Task: estimate the DFT-PBE result for beta-Si3N4.
Answer: ε(0) 8.2
As measured, it has a static permittivity of 7.9 (β, ceramic, 298 K).

Q: What does MACE-MPA-0 (machine-learned potential) give for YSc2In2N5 (space group R-3m, No. 166) (-1.5% biaxial strain in the (0001) plane)?
A: The strain energy per atom is 7.187 meV atom⁻¹ and the mean biaxial stress (tension positive) is -6.167 GPa.

Q: What does RPBE give for Nb2RuFe (space group P4/mmm, No. 123)?
A: The magnetization M is 0.37 μB per atom.

Task: estimate the PET-OMAD-S+D3(BJ) (machine-learned potential) result for AlVSe4 (space group I-4, No. 82) (+2.4% biaxial strain in the (001) plane).
Answer: volume 23.9 Å^3/atom

Task: estimate the DFT-PBEsol result for Sr3CuFe2O6 (space group P4/mmm, No. 123) (-1.6% biaxial strain in the (001) plane).
Answer: out-of-plane strain normal to (001) 1.597 %

Task: estimate the PET-OMat-S+D3(BJ) (machine-learned potential) result for InGaAlP3 (space group Cm, No. 8).
Answer: heat of formation -0.38 eV/atom

Q: What does HSE03 give for a sheet of NiO (+1.5% biaxial strain in its plane) (remark: doubtful: the run may have ended in a false, metastable or unconverged electronic or spin state)?
A: The theoretical bandgap energy is 0.00 eV.

Q: What does DFT-r2SCAN give for Ba4PbTi5O15 (space group P4/mmm)?
A: The heat of formation is -3.27 eV/atom.

Task: estimate the HSE06@PBE result for Cs2Li2SiO4 (space group P-1, No. 2) (-1.2% biaxial strain in the (100) plane).
Answer: theoretical bandgap energy 5.55 eV

Task: estimate the DFT-r2SCAN result for Ta2W2Mo3 (space group C2/m, No. 12) (-0.8% biaxial strain in the (001) plane).
Answer: density of states within about 0.2 eV of the Fermi energy 0.419 states/eV per atom, strain energy per atom 2.638 meV atom⁻¹ and mean biaxial stress (tension positive) -2.929 GPa

Task: estimate the optB88-vdW result for HfSnS2Se2 (space group P3m1, No. 156).
Answer: volume 24.9 Å^3/atom

Task: estimate the DFT-PBEsol result for TiNbC2 (space group R-3m) (+1.8% shear strain between [1-100] and [11-20]).
Answer: density of states within about 0.2 eV of the Fermi energy 0.318 states/eV per atom, average band velocity magnitude at EF 6.070 10⁵ m/s, strain energy per atom 2.293 meV atom⁻¹ and shear component of the stress tensor 3.934 GPa

Task: estimate the SevenNet-l3i5 (machine-learned potential) result for Pb2TiSnO6 (space group P4/mmm) (remark: without LO-TO splitting).
Answer: ω_max(Γ) 733 cm⁻¹

Task: estimate the r2SCAN+D3(BJ) result for ZrVCSi (space group R3m, No. 160) (remark: doubtful: it includes the strain energy of another functional's geometry).
Answer: heat of formation -0.54 eV/atom

Task: estimate the rev-vdW-DF2 result for ordered CdSe0.25S0.75 (space group P4/mmm, No. 123) (remark: doubtful).
Answer: density of states within about 0.2 eV of the Fermi energy 0.080 states/eV per atom

Task: estimate the DFT (LDA) result for KLaO2 (space group R-3m, No. 166) (+3.6% biaxial strain in the (10-10) plane).
Answer: CBM effective mass 0.80 m_e